When the gas-phase dissociative electron attachment e⁻ + GaMe2(OH) → GaMe(OH)⁻ + CH3 is calculated with ωB97M-V//ωB97X-D3(BJ) (remark: not checked against measurements), the thermochemical threshold energy at 0 K is 1.82 eV. When a full inhibitor layer of (3-aminopropyl)triethoxysilane (bound by APTES → SiC7H18NO2* + C2H5O*) on bare W(110) slab (1.48 nm² cell, 1.3 molecules per nm²) is calculated with rev-vdW-DF2//r2SCAN+rVV10 (remark: r2SCAN+rVV10 missed its lab check on layers' densities and losses), the mean reaction energy per molecule is -3.15 eV and the reaction energy of putting back the most weakly held molecule is -2.59 eV.